Calculated properties

AgTe2 in Pa-3 by r2SCAN+rVV10 → magnetic moment 0.0 μB/atom
CsSbO3 in Fd-3m by DFT-r2SCAN → magnetic moment 0.0 μB/atom
Bi2Na4O in P2/m by optB88-vdW → magnetic moment 0.0 μB/atom
CuCsO2 in Cmcm by r2SCAN+U → magnetic moment 0.0 μB/atom